## hydroxylated monoclinic HfO₂(001) surface (7.6 bridging OH/nm²), F atom (in ClF2; bonded to Cl) of reacted ClF3 (split into ClF2 (on Hf and O) and F (on Hf)), coverage 0.95 per nm²
r2SCAN on r2SCAN+rVV10 geometries results
remark: other products may be lower
Bader charge on F in the ground state: -0.44 e

## (NH₂ + H)/AlN(10-10) (one Al-NH₂ bond per top Al, one N-H bond per top N), F atom (bonded to W; one of 6 alike) of intact adsorbed WF6, coverage 1.08 per nm²
r2SCAN on r2SCAN+rVV10 geometries results
remark: at best metastable, as a reacted form is lower; a bond of the surface opens
Bader charge on F in the ground state: -0.62 e
atoms-in-molecules (AIM) charge on F with the core vacancy present and its charge counted: 0.04 e
screening electrons gained by the adsorbate with the core hole (Bader count, which overstates charge transfer): 0.27
difference between the highest and lowest initial-state F 1s shifts of like atoms: 0.43 eV

## clean β-Ga₂O₃(010) surface, F atom (bonded to Mo, and to Ga of the surface; one of 3 alike) of intact adsorbed MoF6, coverage 0.73 per nm²
r2SCAN on r2SCAN+rVV10 geometries results
remark: the surface is metastable, as it has a lower form; partly dissociated, with a bond stretched by over 18%; at best metastable, as a reacted form is lower; a bond of the surface opens
Bader charge on F in the ground state: -0.70 e
atoms-in-molecules (AIM) charge on F with the core vacancy present and its charge counted: -0.01 e
screening electrons gained by the adsorbate with the core hole (Bader count, which overstates charge transfer): 0.23
difference between the highest and lowest initial-state F 1s shifts of like atoms: 0.10 eV